Computed values

orthorhombic Na3Sr2CaSb2Bi (space group Amm2) / HISS / calculated band gap: 1.5 eV
tetragonal Sr2IrCoSi2 (space group P-4m2), Ru at the Ir position (RuIr), 1/4 substitution / HSE12s / density of states within about 0.4 eV of the Fermi level: 0.439 states/eV per atom
GaAl4P2As3 (space group I-4m2), (100) surface, 7.9 Å film / hybrid DFT (HSE06) / surface energy: 0.8 J/m²
monoclinic RuBiSb(010) surface (space group P21/c), slab thickness = 10.2 Å / SCAN+rVV10 / work function: 4.7 eV
Y3Tl (space group R-3m), In substituting for Tl, under +0.75% of biaxial strain in the (111) plane, 1 in 9 / MACE-MPA-0 (machine-learned potential) / substitution energy: -0.3 eV
cubic SnF3(001) surface (space group Fm-3m), slab thickness = 8.7 Å / hybrid DFT (HSE06) / electron affinity: 3.7 eV
orthorhombic Mg2ZnSi(010) surface (space group Amm2), slab thickness = 9.7 Å / MS-PBEl (remark: doubtful) / density of states within about 0.2 eV of the Fermi level: 0.316 states/eV per atom
hexagonal VGaO3(10-10) surface (space group P63/mmc), slab thickness = 10.9 Å / SevenNet-0 (machine-learned potential) / surface energy: 1.0 J/m²
tetragonal LaPd5P (space group P4/mmm), Se at the P position (SeP), 1/4 substitution / DFT (r2SCAN) / density of states within about 0.4 eV of the Fermi level: 0.364 states/eV per atom
tetragonal HfTaN (space group P4/nmm) / hybrid DFT (HSE06) (remark: doubtful: it includes the strain energy of another functional's geometry) / formation energy: -1.2 eV per atom
rhombohedral Ta4Cr9 (space group R-3m), neutral Ta monovacancy (VTa) (16-fold site), 52-atom supercell / OFR2 / density of states within about 0.4 eV of the Fermi level: 0.911 states/eV per atom
monoclinic VMoAs4 (space group Cm), P at the As position (P_As) (next to 3 As, 2 Mo and 1 V), 1/24 substitution / DFT (LDA) (remark: doubtful: it includes the strain energy of another functional's geometry) / substitution energy: -0.4 eV
Ge3SeTe2 (space group P3m1) / PET-MAD-S 1.6 (machine-learned potential) / bulk modulus: 32 GPa
rhombohedral CaZnPH (space group R-3m) / DFT (PBEsol) / formation energy: -0.7 eV per atom
rhombohedral Ba2IrNiZn6(11-20) surface (space group R-3m), slab thickness = 9.9 Å / DFT (r2SCAN) / surface energy: 1.0 J/m²
tau-MnAl (space group P4/mmm), Zn substituting for Mn, 1 in 16 / PET-OMat-S (machine-learned potential) / substitution energy: 0.7 eV
monoclinic Cs2OsO2F4(010) surface (space group C2/m), slab thickness = 9.5 Å / hybrid DFT (HSE06) / calculated smallest direct gap: 2.690 eV
monoclinic BeCdZn2S4 (space group Cm), Cl at the S position (ClS) (site 1 of 8), 1/16 substitution / RS-DDH / calculated gap between filled and empty levels: 0.000 eV
monoclinic La3Pd2Sn4 (space group C2/m) / PET-OMat-S (machine-learned potential) / volume: 27 Å³ per atom
triclinic Sc5Fe (space group P-1) / PET-OMat-S (machine-learned potential) / volume: 22 Å³ per atom
cubic Ba8As4SeS (space group F-43m) / r2SCAN+D3(BJ) / electron effective mass: 0.43 electron masses
Sn5SSe4 (space group I4/mmm), (100) surface, 6.3 Å film / CHGNet 0.3.0 (machine-learned potential) / surface energy: 0.2 J/m²
NaAg3ZrSe2S2 (space group Cmm2) / BLYP / transverse speed of sound in a polycrystal: 1.683 km/s / elastic Debye temperature: 181.7 K
monoclinic Ba2Mg6In (space group C2/m) / DFT (r2SCAN) / volume: 30 Å³ per atom